First-principles data

At the HSE06-D3(BJ)//r2SCAN+rVV10 level, the reaction O-Ta(NMe2)2(OH)2* + H2O → O-Ta(NMe2)(OH)3* + HNMe2 (co-reactant's ligand exchange; following O-H* + Ta(NMe2)5 → O-Ta(NMe2)4* + HNMe2 and then O-Ta(NMe2)4* + H2O → O-Ta(NMe2)3(OH)* + HNMe2 and then O-Ta(NMe2)3(OH)* + H2O → O-Ta(NMe2)2(OH)2* + HNMe2; the grafted Ta is bonded to one O and one OH of the surface) on α-cristobalite SiO2(101) with 4.9 single silanols per nm² (1.63 nm² cell) (remark: r2SCAN+rVV10 missed its lab check on barriers) shows an activation barrier (from the adsorbed state) of 0.44 eV, a transition-state energy (relative to the separated reactants) of -0.31 eV, a reverse barrier (from the adsorbed products) of 1.07 eV and an overall barrier (largest rise from any state to a later one, desorption included) of 1.31 eV.